Calculated properties

| crystal | symmetry | system | functional | remark | formation energy E_f [eV] |
|---|---|---|---|---|---|
| Ca2Ni4ZnP3 | P-4m2 | neutral Ca vacancy, 30-atom cell, from the pure elements | HSE06 hybrid DFT | doubtful: it includes the strain energy of another functional's geometry | 3.45 |
| SnInPt4Ba2 | P-3m1 | neutral Pt vacancy (next to 3 In and 3 Pt), vs. pure elements, 32 atoms/cell | r2SCAN meta-GGA | - | 0.84 |
| RuW5Ta6 | Immm | neutral H interstitial defect, vs. pure elements, 24 atoms/cell | PET-OMat-S (machine-learned potential) | - | 0.09 |
| AuMg2 | Pnma | neutral Mg on the Au site, in the gold-rich limit, using a cell of 24 atoms | GGA-PBEsol | - | 2.57 |
| YTlP2Se6 | P21 | neutral Se vacancy (site 5 of 6), 40-atom cell, from the pure elements | PET-OMAD-S (machine-learned potential) | - | 1.22 |
| LaSrPSe | R3m | neutral Sr interstitial, vs. pure elements, 28 atoms/cell | HSE06 hybrid DFT | doubtful: it includes the strain energy of another functional's geometry | 3.82 |
| NiSrGe2 | P2/m | neutral Ge vacancy (site 3 of 3), vs. pure elements, 32 atoms/cell | GGA-PBEsol | - | 1.86 |
| Fe3MoHf2 | R-3m | neutral Fe on the Hf site, vs. pure elements, 24 atoms/cell | r2SCAN meta-GGA | not the ground state | 1.41 |
| ZrCl2I2 | P2/c | neutral Cl vacancy, vs. pure elements, 30 atoms/cell | DFT-LDA | doubtful: it includes the strain energy of another functional's geometry | 4.17 |
| Sr3Ta2TiO9 | P-3m1 | neutral Sr vacancy (site 1 of 2), 45-atom cell, from the pure elements | DFT-LDA | doubtful: it includes the strain energy of another functional's geometry | 3.04 |
| La2Mg6Si3 | P31m | neutral Si vacancy, vs. pure elements, 66 atoms/cell | HSE06 hybrid DFT | doubtful: it includes the strain energy of another functional's geometry | 2.00 |
| CdCa2As2 | Cmc21 | neutral Ca vacancy (5-fold site), vs. pure elements, 30 atoms/cell | rev-vdW-DF2 | doubtful: it includes the strain energy of another functional's geometry | 4.11 |
| AgS2 | P2/c | neutral Li interstitial, 24-atom cell, S-rich | r2SCAN+D3(BJ)-ATM | - | -1.82 |
| Zn3Ir4Si | I4/mmm | neutral Ir on the Zn site (14-fold site), vs. pure elements, 32 atoms/cell | GGA-PBEsol | doubtful | 1.72 |
| Sn2CuNi | Pmma | neutral Cu vacancy, vs. pure elements, 32 atoms/cell | vdW-DF2 | doubtful: it includes the strain energy of another functional's geometry | -0.13 |
| NbSe2ICl | P-1 | neutral Se vacancy (site 2 of 2), 30-atom cell, from the pure elements | HSE06+D3(BJ) | doubtful: it includes the strain energy of another functional's geometry | 0.84 |
| Ga4In2PAs5 | Cm | neutral In vacancy (next to 2 As and 2 P), vs. pure elements, 36 atoms/cell | GGA-PBEsol | - | 3.43 |
| Zr5Ti5Ge6 | Amm2 | neutral Zr vacancy (next to 5 Ge, 5 Ti and 5 Zr), 32-atom cell, from the pure elements | PET-OMat-S (machine-learned potential) | - | 3.21 |
| Sr2AlBiO6 | P21/c | neutral Bi vacancy, 40-atom cell, from the pure elements | MACE-MPA-0 (machine-learned potential) | - | 7.60 |
| CoFe6 | R-3m | neutral Fe vacancy (next to 3 Co and 5 Fe), in the cobalt-rich limit, using a cell of 28 atoms | GGA-PBEsol | - | 2.42 |
| Mo3TiSe4Te4 | P3m1 | neutral Te on the Se site (site 4 of 4), vs. pure elements, 36 atoms/cell | SOGGA | doubtful: it includes the strain energy of another functional's geometry | 0.54 |
| Ga8RhSc2 | P4/mmm | neutral Ga vacancy (site 1 of 3), vs. pure elements, 33 atoms/cell | PET-OMAD-S (machine-learned potential) | - | 0.90 |
| Co3Ir3MoW | P-6m2 | neutral Co vacancy, vs. pure elements, 24 atoms/cell | optB88-vdW | doubtful: it includes the strain energy of another functional's geometry | 1.71 |
| Zr3MoRu2Si3 | Cm | neutral Si vacancy (next to 1 Mo, 2 Ru and 6 Zr), 27-atom cell, from the pure elements | r2SCAN meta-GGA | - | 4.04 |